DFT results

r2SCAN+rVV10 gives C18H14N4O6Zn [P-1, no. 2] a CBM effective mass of 4.30 m₀.
r²SCAN gives Ta4Nb5Rh2 [C2/m, no. 12] a calculated bandgap energy of 0.00 eV.
r²SCAN gives Hf5CN4 [R-3m] a shear modulus of 174 GPa, a Young modulus of 431 GPa, a Poisson ratio of 0.24, a mass density of 13.5 g/cm³, a bulk modulus under hydrostatic loading of 273 GPa and an A^U of 0.25.
r2SCAN+rVV10 predicts that TlCaPO4 [P21/m] has a VB1–VB2 splitting of 0.00 eV.